With vdW-DF-cx, we obtain for the neutral copper interstitial (Cu_i) in ordered W0.75Mo0.25S2 [P-6m2] (periodic cell with 48 atoms) (remark: doubtful) a net spin magnetization integrated over the cell of 0.001 Bohr magnetons and a maximum site-projected spin moment of 0.000 Bohr magnetons. With PBE+D3(BJ), we obtain for YLaGeI2 [R3m] (remark: doubtful: the gap is so narrow that the bands may be inverted) an electron effective mass of 0.32 m0. Calculations on TaMoN2 [P-3m1] with vdW-DF-cx yield a density of states within about 0.4 eV of the Fermi energy of 0.418 states/eV per atom. Calculations on a substitutional copper impurity at the zinc site (Cu_Zn) in Zn2CdO3 [Imm2] (1/10 substitution) with PBEsol yield a unit-cell edge length a of 3.343 Å, a b lattice parameter of 10.12 Å, a lattice constant c of 4.607 Å, a ⟨d⟩ from the doped site to its 4 NNs of 1.962 Å and a relative change in volume per atom of -0.344 %. Calculations on Al4GaInN6 [R3] with PET-OMAD-S+D3(BJ) (machine-learned potential) yield a GH of 94.81 GPa, a Hill Young's modulus EH of 243.6 GPa, an elastic modulus C11 of 330.7 GPa, an elastic modulus C12 of 135.7 GPa, an elastic modulus C13 of 108.8 GPa and an elastic modulus C33 of 329.2 GPa. With PBE, we obtain for NiFe2 [I4/mmm] a unit-cell edge length a of 2.489 Å and a lattice constant c of 11.09 Å. With PET-OMat-S (machine-learned potential), we obtain for the neutral nitrogen vacancy (V_N) (site 3 of 6) in Al2InN3 [P3m1] (36-atom cell, chemical potentials of the pure elements) a formation enthalpy of 0.2 eV. Calculations on the (11-20) surface of CdPbSeTe [P3m1] (4.6 Å film) with LAK yield a calculated min. direct gap of 2.530 eV.